[HISS] AuInSn intermetallic (space group #216) (remark: doubtful): density of states within about 0.4 eV of the Fermi energy = 0.240 states/eV per atom
[v2-sregTM] titanium tungsten nickel silicide TiWNi2Si2 (space group #11), Cu replacing Ni (site 2 of 2), 1 in every 8 substituted: density of states within about 0.4 eV of the Fermi energy = 0.585 states/eV per atom
[PBEsol] Ba2HfFeO6 (space group Fm-3m), Cl substituting for O, 1 in 18: density of states within about 0.4 eV of the Fermi energy = 0.307 states/eV per atom, spin polarization near E_F = -78.52 %, net magnetic moment of the simulation cell (spin only) = 11.03 Bohr magnetons, largest local magnetic moment (spin contribution) = 2.801 Bohr magnetons
[PBEsol] iron silver copper oxide FeAgCuO4 (space group #15), Na replacing Ag, 1 in every 4 substituted: density of states within about 0.4 eV of the Fermi energy = 0.475 states/eV per atom, spin polarization near E_F = -44.03 %, net magnetic moment of the simulation cell (spin only) = 7.997 Bohr magnetons, largest local magnetic moment (spin contribution) = 1.845 Bohr magnetons